Q: What does r2SCAN meta-GGA give for Mg2 O6 W1 Zn1 (R3)?
A: The binding energy per atom relative to free atoms (SOC included) is 5.43 eV atom⁻¹.

Task: estimate the r2SCAN meta-GGA result for Am6 Ge2 Mn1 S14 (P3).
Answer: total magnetic moment per atom 1.78 Bohr magnetons per atom

Task: estimate the r2SCAN meta-GGA result for Co5CuAl6 (Cmmm).
Answer: formation enthalpy -0.48 eV atom⁻¹

Task: estimate the r2SCAN meta-GGA result for Ca1 In2 La1 Pt4 (P-6m2).
Answer: bandwidth of hyperbolic dispersion 0.00 eV and average interband ε₂ between 800 and 2500 nm 40

Q: What does r2SCAN meta-GGA give for K5 O6 Te1 (C2/m)?
A: The saturation magnetization is 0.056 T and the spin polarisation at the Fermi level is -100 %.

Q: What does r2SCAN meta-GGA give for Ge2 Ti1 Y2 (P4/mbm)?
A: The formation enthalpy is -0.84 eV atom⁻¹.

Task: estimate the r2SCAN+rVV10 result for CaLa2P (R-3m).
Answer: average QTAIM charge of Ca 0.00 e, average QTAIM charge of La 0.99 e and average QTAIM charge of P -1.86 e

Q: What does r2SCAN meta-GGA give for TaNbMo2B4 (Amm2)?
A: The real part ε_1 of the complex permittivity for 633 nm light is 0.21 and the imaginary relative permittivity (2nk) at 633 nm is 18.